DFT results

Formula & Symmetry & System & Theory & Remark & Result & lab value \\
\hline
ordered Cd$_{0.5}$Hg$_{0.5}$S (11$\bar{2}$0) & P3m1, No. 156 & thickness t = 8.3 Å & HSE06@PBE & - & EA 4.30 eV & - \\
Cu$_{2}$La (11$\bar{2}$0) & P6/mmm, No. 191 & thickness t = 8.6 Å & PBE & - & specific surface energy 1.31 J m-2 & - \\
L12 FeNi3 & Pm-3m & (111) surface, 6.0 Å film & PBEsol & doubtful & DOS at the Fermi level 1.042 states/eV per atom; spin polarization P close to the Fermi level -40.67 % & - \\
CeRhAs & Pnma & (010) surface, 8.6 Å film & LDA & - & ionisation energy 4.01 eV & - \\
Ti3Al & P63/mmc & Zn substituting for Al, 1 in 6 & PET-OMat-S (machine-learned potential) & - & substitutional energy 0.63 eV & - \\
NbScSi$_{4}$ (010) & Amm2, No. 38 & thickness t = 5.5 Å & SevenNet-l3i5 (machine-learned potential) & - & specific surface energy 1.77 J m-2 & - \\
Li$_{3}$Se$_{2}$TeTl & P4/mmm, No. 123 & - & revPBE & - & V/N 28.5 Å^3/atom & - \\
C$_{2}$SiW (11$\bar{2}$0) & R3m, No. 160 & thickness t = 7.8 Å & PBEsol & - & density of states N(E) averaged over approximately E$_{F}$ ± 0.2 eV 0.404 states/eV per atom & - \\
GeIrPd (100) & P4/nmm, No. 129 & thickness t = 3.8 Å & SevenNet-l3i5 (machine-learned potential) & - & specific surface energy 1.31 J m-2 & - \\
CdS & P6$_{3}$mc, No. 186 & substitutional iodine on the sulfur site (site 2 of 4), sublattice concentration 1/24 & SevenNet-0 (machine-learned potential) & - & substitutional energy 0.13 eV & - \\
β-InSe & P6$_{3}$/mmc, No. 194 & nanosheet, 2 monolayers & PBE+D3(BJ) & - & cleavage energy 0.30 J m-2 & - \\
Ge$_{3}$SSb$_{2}$Se$_{2}$Te$_{3}$ & Cm, No. 8 & - & r²SCAN & doubtful & direction-averaged hole mass m$_{h}$ (harmonic mean) 0.127 m₀ & - \\
B3 AlAs (110) & - & thickness t = 14.2 Å & SCAN & - & ionisation energy 5.59 eV & AlAs (F-43m): ionisation energy 6 eV \\
Ba$_{3}$N & P6$_{3}$/mcm, No. 193 & - & r2SCAN+rVV10 & - & density of states N(E) averaged over approximately E$_{F}$ ± 0.4 eV 0.767 states/eV per atom & - \\
AgAl & P-6m2 & (11-20) surface, 8.9 Å film & LDA & - & workfunction 4.34 eV & - \\
YAl4N5 & C2/m & - & PBEsol & - & minimum atomic pair distance r$_{min}$ 1.975 Å & - \\
TiNbCN & I-4m2 & - & PBEsol & - & density of states N(E) averaged over approximately E$_{F}$ ± 0.4 eV 0.337 states/eV per atom & - \\
2H-WTe2 & P63/mmc & sheet, 1 layer & LDA (VWN) & - & calculated E$_{g}$^dir 1.119 eV & - \\
Li$_{2}$O$_{6}$WZr & R3, No. 146 & substitutional molybdenum on the tungsten site, sublattice concentration 1/4 & PBEsol & - & lattice parameter a 5.164 Å; unit-cell edge length c 13.86 Å; ⟨d$_{NN}$⟩ (dopant site, 6-fold coordination) 1.924 Å; atomic volume change ΔΩ/Ω$_{0}$ -0.105 % & - \\
As$_{2}$K$_{2}$S$_{6}$Sn & P$\bar{3}$, No. 147 & - & LDA & - & CBM effective mass 0.49 m₀ & - \\
ordered AlSb$_{0.25}$As$_{0.75}$ & P$\bar{4}$3m, No. 215 & - & PET-OMAD-S (machine-learned potential) & - & E$_{f}$ -0.33 eV atom⁻¹ & - \\
Hf$_{4}$S$_{2}$Se$_{3}$Te$_{3}$ & P3m1, No. 156 & neutral selenium-site vacancy (site 2 of 3), 36-site supercell & optB88-vdW & - & density of states N(E) averaged over approximately E$_{F}$ ± 0.4 eV 0.290 states/eV per atom & - \\
YNaOS & P3m1 & (11-20) surface, 8.5 Å film & HSE06@PBE & - & ionisation energy 5.71 eV & - \\
GeSi$_{21}$Sn$_{2}$ & Cmm2, No. 35 & - & PET-MAD-S 1.6 (machine-learned potential) & - & polycrystalline longitudinal sound velocity 6.810 km s⁻¹; polycrystalline shear wave velocity 3.780 km s⁻¹; θ$_{D}$^el 443.7 K & - \\
cubic antiperovskite BrLi$_{3}$O & - & neutral lithium self-interstitial, 40-site supercell & PBEsol & doubtful & total spin magnetic moment of the cell 0.382 μB; maximum atom-resolved spin moment 0.003 μB & - \\
Al$_{3}$AsGaSb$_{3}$ (11$\bar{2}$0) & R3m, No. 160 & thickness t = 4.3 Å & LDA & - & EA 3.72 eV & - \\
HfZr3N4 & Pm-3m & - & LDA & doubtful: it includes the strain energy of another functional's geometry & ΔH$_{mix}$ relative to ZrN (Fm$\bar{3}$m) and HfN (Fm$\bar{3}$m) -0.428 meV atom⁻¹ & - \\
Ga2Al2SbAs3 & Pm & - & HSE06 & doubtful: it includes the strain energy of another functional's geometry & ΔH$_{mix}$ relative to GaAlSb$_{2}$ (R3m) and GaAlAs$_{2}$ (R3m) 20.87 meV atom⁻¹ & - \\
BaCsSb$_{4}$ & Pm, No. 6 & neutral barium-site vacancy, 36-site supercell & PBE & - & density of states N(E) averaged over approximately E$_{F}$ ± 0.4 eV 0.411 states/eV per atom & - \\
GeN$_{4}$SnZn$_{2}$ & Pc, No. 7 & substitutional carbon on the nitrogen site (site 3 of 4), x_C = 12.5% & PBEsol & doubtful: the moment doesn't fit the electron count, so bands are partly filled on this k-mesh & calculated largest energy gap near the Fermi level 0.527 eV; calculated energy gap between occupied and unoccupied states 0.000 eV & - \\
CrN$_{2}$W (110) & I4mm, No. 107 & thickness t = 5.9 Å & PBE & doubtful & specific surface energy 1.46 J m-2 & - \\
GeSe$_{2}$ (010) & Fdd2, No. 43 & thickness t = 21.3 Å & PBE0@PBE & - & ionisation energy 6.74 eV & - \\